First-principles data

- rutile (titania), Pb atom occupying a Ti lattice site (PbTi): r2SCAN Bader charge of the Pb atom in charge state 0 2.28 e, Bader charge of the Pb atom in charge state -2 1.57 e
- rutile stannic oxide (space group P42/mnm, tetragonal), Pb atom occupying a Sn lattice site (PbSn): r2SCAN Bader charge of the Pb atom in charge state 0 2.26 e
- 4H-carborundum, Pb atom occupying a C lattice site (PbC), lattice site of multiplicity 2 and Wyckoff letter b, bonded to 4 Si, bond lengths averaging 1.88 Å: r2SCAN Bader charge of the Pb atom in charge state +1 -1.28 e, Bader charge of the Pb atom in charge state 0 -1.71 e
- zinc-blende gallium(III) arsenide (space group F-43m, cubic), Pb atom occupying a Ga lattice site (PbGa): r2SCAN Bader charge of the Pb atom in charge state +1 0.60 e, Bader charge of the Pb atom in charge state 0 0.57 e
- monoclinic HfO2 (space group P21/c), Pb on Hf's site: r2SCAN (remark: this charge state isn't settled) Bader charge of the Pb atom in charge state +2 2.21 e
- orthorhombic ZrO2 (zirconium oxide) (space group Pca21, orthorhombic), Pb atom occupying a Zr lattice site (PbZr): r2SCAN Bader charge of the Pb atom in charge state 0 2.23 e, Bader charge of the Pb atom in charge state -2 1.44 e
- 2H-tungsten(IV) selenide, Pb atom occupying a W lattice site (PbW): r²SCAN+rVV10 Bader charge of the Pb atom in charge state +1 0.97 e, Bader charge of the Pb atom in charge state -1 0.96 e, Bader charge of the Pb atom in charge state -2 0.93 e
- α-trisilicon tetranitride, Pb atom occupying a Si lattice site (PbSi), 6c Wyckoff site, 4 N neighbors, mean distance 1.74 Å: r2SCAN Bader charge of the Pb atom in charge state 0 1.84 e, Bader charge of the Pb atom in charge state -2 1.15 e